{"formula": "the reaction Ru(tmm)* → Ru(CH2C(CH)CH2)* + H* on Al/Ru-terminated RuAl(110)", "case": "tmm: trimethylenemethane", "xc": "optB88-vdW//rev-vdW-DF2", "remark": "this method puts whole depositions too far uphill", "reaction energy E_rxn, non-interacting separate adsorbates [eV]": -0.13}
{"formula": "elementary step CH3CH* + * → CH3* + CH* on Al-terminated Ni2Al3(10-11)", "xc": "rev-vdW-DF2", "remark": "not checked against measurements", "reaction energy E_rxn, non-interacting separate adsorbates [eV]": -0.99}
{"formula": "the reaction CH3CH2I* → C2H5* + I* on Ru(0001) precovered with 2.9 PF3 per nm²", "case": "1.02 nm² cell", "xc": "rev-vdW-DF2", "remark": "not checked against measurements", "reaction energy E_rxn, non-interacting separate adsorbates [eV]": -1.55}
{"formula": "the reaction HCOOH* → HCOO* + H* on Mo(110) precovered with 3.6 PF3 per nm²", "case": "1.12 nm² cell", "xc": "optB88-vdW//rev-vdW-DF2", "remark": "not checked against measurements", "reaction energy E_rxn, non-interacting separate adsorbates [eV]": -1.05}
{"formula": "dissociation of adsorbed Rh(cyclo[CCHCHCHCH])(CO)2 into Rh(CO)2* and cyclo[CCHCHCHCH]* on Rh(100)", "xc": "RPBE//rev-vdW-DF2", "remark": "this method puts whole depositions too far uphill; an adsorbate's ring lies on the surface, and has nearly left its metal", "reaction energy E_rxn, non-interacting separate adsorbates [eV]": 0.42}
{"formula": "reaction Sc(CH3NCH2)* → Sc* + CH3NCH2* on Sc/Si-terminated ScSi(010) (axes c < a < b)", "xc": "RPBE//rev-vdW-DF2", "remark": "this method puts whole depositions too far uphill", "reaction energy E_rxn, non-interacting separate adsorbates [eV]": 1.43}
{"formula": "diamond(110) otherwise covered with H", "case": "reaction NH2* → NH* + H* (decomposition of an adsorbed fragment; the group's H moves to a surface C atom that is bonded to its site) at two bonded surface atoms (C-NH2 and bare C), simulation box cross-sectional area: 1.07 nm2", "xc": "RPBE//r²SCAN+rVV10", "remark": "not checked against measurements", "reaction energy ΔE [eV]": 0.04}
{"formula": "step in which adsorbed CH3NC(CH3)O and adsorbed O react to give adsorbed CH3C(O)NCH2 and adsorbed OH on Co(0001)", "xc": "RPBE//rev-vdW-DF2", "remark": "not checked against measurements", "reaction energy E_rxn, non-interacting separate adsorbates [eV]": 0.46}